r²SCAN with the gap of HSE06, with independent particles gives IrScS3 (space group R-3) a largest principal refractive index at 1310 nm of 3.47.
r²SCAN with the gap of HSE06, with independent particles gives Mg3Sb2Se6 (space group C2/m) a largest principal refractive index at 1310 nm of 3.66.
r²SCAN with the gap of HSE06, with independent particles predicts that YSb3Se6 (space group P21/c) (gap: HSE06, wavelength: 1310, height: 262) has a largest principal refractive index at 1310 nm of 3.29.
r²SCAN with the gap of HSE06, with independent particles gives MgZn4Se5 (space group P3m1) a largest principal refractive index at 1310 nm of 2.40.